Computed values

r²SCAN gives CuIr2Sc3 in Cmmm, #65 a volume per atom of 16.7 A^3/atom. r²SCAN gives the (0001) surface of Be3Ta in R-3m, #166 an adsorption energy E_ads of H at the r2SCAN level of -1.05 eV, an E_ads of OH (r2SCAN) of -1.783 eV and a r2SCAN adsorption energy of H relative to that of OH of 0.73 eV. r²SCAN predicts that La2GaN in Cmcm has a calculated density of 6.59 g/cc, an E_compound − E_competing phases of 95 meV per atom, a cohesive energy of 4.89 eV atom⁻¹ and a total DOS at the Fermi energy of 0.52 per eV per atom. r²SCAN predicts that the (013) surface of GePd4Sb in Pnma, #62 has a surface energy per unit area of 1.01 J/m^2. r²SCAN gives CsCdInF6 in Pnma (no spin) a calculated band-gap energy of 4.32 eV. r2SCAN+rVV10 gives Ag4Se4Zr in I-42m, #121 a formation energy from the elements of -0.53 eV atom⁻¹. r²SCAN predicts that fluorine dissolved at low concentration in C3Hf2Ti in P-3m1, #164 has a ΔH_sol(F on C site) of -4.71 eV, an E_sol(F_C) at the solubility limit of 0.07 eV and a change in supercell volume on replacing one carbon atom with fluorine of 3.5 Å^3. a search for surface states (r2SCAN+rVV10) predicts that AsSbSnZn in Cc, #9 (remark: may differ on a face or cut of like energy; a learned potential puts a cut that couldn't be used 0.07 J/m² lower; a narrow gap among heavy atoms, without spin-orbit coupling) has a calculated extension of empty surface states into the gap from the conduction band edge of 0.00 eV, a calculated band gap narrowing due to occupied surface states of 0.00 eV and a calculated combined extension of occupied and unoccupied surface states into the gap of 0.00 eV. r2SCAN+rVV10 gives Sr3Ge2O7 in P21/c a bulk elastic modulus of 77 GPa. HSE06+D3 gives GeSe4Zn2 in I-42m, #121 a net spin moment of 0.00 μ_B/atom. When RhTi (phase not stated) is measured, the density is 8.31 g/cm³. r2SCAN+rVV10 gives L10 RhTi a calculated density of 8.58 g/cc, a cohesive energy of 6.16 eV atom⁻¹ and a total DOS at the Fermi energy of 1.122 per eV per atom. r²SCAN predicts that the (100) surface of Fe5Ge in C2/m, #12 has a surface energy per unit area of 2.25 J/m^2.